Calculated properties

Crystal	Space group	Functional	Result
NaBa2Cu3S5	C2/m	r2SCAN shifted to the HSE06 gap	n(0) 2.35; optical permittivity ε_opt 5.51; n(589 nm) 2.54; long-wavelength birefringence 0.093; birefringence (λ = 589 nm) 0.126; photon energy hν at the 1 per micron onset of direct absorption 2.14 eV
Ca4Pd3Ag	Pmm2	DFT-r2SCAN	per-atom electron population of the occupied Pd(4d) states 9.7; centroid of the occupied Pd 4d PDOS (EF = 0) -2.70 eV; per-atom electron population of the occupied Ag(4d) states 9.9; centroid of the occupied Ag 4d PDOS (EF = 0) -5.32 eV